PBEsol run on Mg2InSbO6 [#146], -1% strain applied along the [0001] axis finished: onset of the high-absorption region (α ≥ 10/μm) = 3.463 eV, reflectance at 589 nm = 13.36 %, refractive index at 589 nm = 2.152, k at 589 nm = 0.000, refractive index at 193 nm = 2.015, k at 193 nm = 0.707
AM05 run on Co3Pt [#139] finished: computed band-gap energy = 0.00 eV
r2SCAN run on PbZnSTe [#119] finished: formation enthalpy = -0.36 eV/atom
HSE06 run on Rb3KMg2Pb2 [#6] (remark: doubtful: the gap is so narrow that the bands may be crossed or inverted) finished: computed band-gap energy = 0.06 eV
HSE06 run on CaInAlSe4 [#82], +2% (100) biaxial strain, out-of-plane dimension fixed finished: average nearest-neighbor distance = 2.497 Å, shortest In–neighbor distance in the first coordination shell = 2.598 Å, maximum first-shell bond length around indium = 2.604 Å
HSE06 run on In2Al4As5Sb [P3m1], on the lattice of In2Al4P5Sb finished: computed band-gap energy = 1.21 eV
HSE06 run on CsCl-type BaS, under 1.5 GPa finished: cell length a = 3.783 Å, ρ = 5.194 g cm⁻³, average nearest-neighbor distance = 3.276 Å, shortest S–neighbor distance in the first coordination shell = 3.276 Å, maximum first-shell bond length around sulfur = 3.276 Å, ΔV/V = -2.861 % [lab value: BaS (Fm-3m) at ambient pressure: density 4.25 g/cm³ (given as specific gravity)]
r²SCAN+rVV10 run on TiNiSi3 [#65] finished: DOS near E_F (about ±0.2 eV) = 0.262 states/eV per atom